Computed values

V4O5F7 (P1); r²SCAN+rVV10; density: 3.68 g/cm³; energy above competing phases: -2 meV/atom; cohesive energy: 5.47 eV/atom
Pt7Cd (Fm-3m), (110) surface; DFT (r2SCAN); surface energy: 1.70 J/m2